Calculated properties

At the r²SCAN on HSE06 geometries level, Mn on the Zr site in monoclinic O2Zr (charge -1, spin 2, about C1 symmetry, nucleus: O with 3 Zr at 2.07 to 2.13 Å, 2.78 Å from the atom with the most spin) shows a quadrupole coupling eQVzz/h of ¹⁷O of 1.83 MHz and a net spin on the atom (in its Voronoi cell) of 0.014 electrons.
According to r²SCAN on HSE06 geometries, Mg on Hf's site in HfO2 (Pca21) (charge -1, spin 1/2, about C1 symmetry, nucleus: O with 3 Hf at 2.05 to 2.15 Å, 2.76 Å from the atom with the most spin) (remark: this charge is never the stable one; the electron may be partly the host's own) has a quadrupole coupling eQVzz/h of ¹⁷O of 2.26 MHz and a net spin on the atom (in its Voronoi cell) of 0.026 electrons.
At the r²SCAN on HSE06 geometries level, As on Si's site next to S on O's site in α-quartz SiO2 (P3221) (charge 0, spin 1/2, about C1 symmetry, nucleus: O with 2 Si at 1.62 Å, 2.94 Å from the atom with the most spin) shows a quadrupole coupling eQVzz/h of ¹⁷O of -5.43 MHz and a net spin on the atom (in its Voronoi cell) of 0.014 electrons.
At the r²SCAN on HSE06 geometries level, Si on the Al site paired with C on the O site in sapphire (Al2O3) (charge +1, spin 1, about C1 symmetry, nucleus: O with 4 Al at 1.85 to 1.99 Å, 2.66 Å from the atom with the most spin) shows a quadrupole coupling eQVzz/h of ¹⁷O of 2.07 MHz and a net spin on the atom (in its Voronoi cell) of 0.051 electrons.
According to PBEsol on HSE06 geometries, W on the Hf site paired with Mg on the Hf site in ordered Hf0.5Zr0.5O2 (Pc, no. 7) (polar orthorhombic phase, Hf and Zr in alternate (001) planes, charge -2, spin 1, about C1 symmetry, nucleus: O with 1 W at 2.09 Å, 2 Zr at 2.16 to 2.25 Å and 1 Hf at 2.24 Å, 2.09 Å from the atom with the most spin) (remark: the sign means little, as η is near 1) has a quadrupole coupling eQVzz/h of ¹⁷O of 1.48 MHz.